Simulation summary

a-InGaZnO4, In atom (bonded to 6 O; 3.68 Å from the defect) at interstitial H (charge -1; as a hydroxyl; nearest metals Zn at 2.4 Å, Zn at 2.5 Å, Ga at 2.5 Å, Ga at 2.5 Å and In at 2.8 Å) | r2SCAN (remark: such values missed their lab check, which had only other elements; a learned potential made the glass; metals trap two of the electrons, and in HSE06 such forms are almost never as stable as charge +1) | ¹¹⁵In quadrupole coupling C_Q (eQV_zz/h) -86 MHz | quadrupolar asymmetry 0.55
unsupported (110) nanosheet of 4 cation layers taken from the Pbcn polymorph of SnO2 (isostructural with α-PbO2), pristine surface, indexed using lattice parameters 4.7, 5.7 and 5.2 Å | r²SCAN+rVV10 (remark: not checked against measurements) | surface energy (mean of both faces) 1.7 J m-2 | energy relative to bulk rutile (P42/mnm) 560.9 meV per cation | excess energy of the underlying bulk polymorph over bulk rutile (P42/mnm) 41.3 meV per cation | magnitude of the vacuum-level step across the film 0.01 eV
orthorhombic HfO2 in Pca21, point defect Mg_{Hf} | HSE06 (remark: a charge may not be stable; the host's gap may be too narrow) | (+1/0) CTL above the VBM 0.72 eV | (+1/0) CTL below the CBM 5.35 eV | (0/−2) CTL above the VBM 1.39 eV | (0/−2) CTL below the CBM 4.68 eV
gas-phase ion-pair formation e⁻ + Mo(iPr)F5 → MoF5⁻ + iPr⁺ + e⁻ | B2GP-PLYP-D3(BJ)//ωB97X-D3(BJ) (remark: not checked against measurements) | thermochemical threshold at 0 K 5.22 eV